Computed values

Task: estimate the PBEsol+D3 result for ZnSiO3 [Amm2] (remark: doubtful).
Answer: hole conductivity effective mass (directional harmonic mean) 1.931 m₀

Q: What does r²SCAN give for Ca1 Pb4 Sn2 Sr1 Te8 [I4/mmm]?
A: The hole conductivity effective mass (directional harmonic mean) is 0.162 m₀ and the mixing energy relative to SrPb₂SnTe₄ and CaPb₂SnTe₄ in the P4/mmm structure is 0.691 meV atom⁻¹.

Q: What does LDA give for Ag2 S3 Se1 [Cc]?
A: The hole conductivity effective mass (directional harmonic mean) is 0.795 m₀.

Task: estimate the AM05 result for Ba1 O3 Sn2 [Cmcm].
Answer: hole conductivity effective mass (directional harmonic mean) 0.302 m₀

Task: estimate the r2SCAN+D3(BJ) result for a sheet of GaSF [Pnnm] (2 layers) (remark: doubtful).
Answer: hole conductivity effective mass (directional harmonic mean) 3.038 m₀

Task: estimate the HSE result for SrInClBr2 [P21/m] (remark: doubtful).
Answer: hole conductivity effective mass (directional harmonic mean) 4.695 m₀

Task: estimate the GGA-PBEsol result for Y2TeSe2 [C2/m].
Answer: hole conductivity effective mass (directional harmonic mean) 0.315 m₀

Task: estimate the r²SCAN result for La1 Lu4 S12 Sc3 [Pm].
Answer: hole conductivity effective mass (directional harmonic mean) 0.596 m₀ and mixing energy relative to LaLuS₃ and ScLuS₃ in the Pnma structure 13.47 meV atom⁻¹

Task: estimate the GGA-PBEsol result for Bi1 H1 Sr1 Zn1 [P3m1].
Answer: hole conductivity effective mass (directional harmonic mean) 0.068 m₀, G_H 29.40 GPa, Hill Young's modulus E_H 71.92 GPa, elastic stiffness coefficient c11 102.5 GPa and elastic stiffness coefficient c12 31.68 GPa

Q: What does r²SCAN give for H6 Mg2 Sr1 [P-31m] (remark: doubtful)?
A: The hole conductivity effective mass (directional harmonic mean) is 0.957 m₀.

Task: estimate the r²SCAN result for Cl1 F1 H1 Na3 [C2/m] (remark: doubtful).
Answer: hole conductivity effective mass (directional harmonic mean) 2.454 m₀

Q: What does optB88-vdW give for a sheet of Au2BrI [P42cm] (4 layers) (remark: doubtful: the gap is so narrow that the bands may be inverted)?
A: The hole conductivity effective mass (directional harmonic mean) is 0.496 m₀.